First-principles data

crystal  system  method  remark  E_bulk(parent crystal, same strain) − E_bulk(monoclinic P21/c, unstrained) [meV per cation]
a free-standing (111) film of 5 cation layers cut from cubic (Fm-3m) ZrO2  at +1.5% biaxial strain, bare, held to its symmetry  one-shot HSE06 on r2SCAN+rVV10 orbitals and geometries  not checked against measurements  192.5
a free-standing (101) film of 5 cation layers cut from tetragonal (P42/nmc) Hf0.5Zr0.5O2  indexed on a 3.6 × 3.6 × 5.2 Å cell, Hf and Zr in alternate planes, at +3% biaxial strain, bare  r2SCAN on r2SCAN+rVV10 geometries  not checked against measurements  144.5
free-standing HfO2 slab (parent phase: tetragonal P42/nmc, orientation: (112), cation layers: 8)  indexed using lattice parameters 3.6, 3.6 and 5.2 Å, applied biaxial strain of -3%, nothing adsorbed  HSE06 on r2SCAN+rVV10 geometries  not checked against measurements  217.7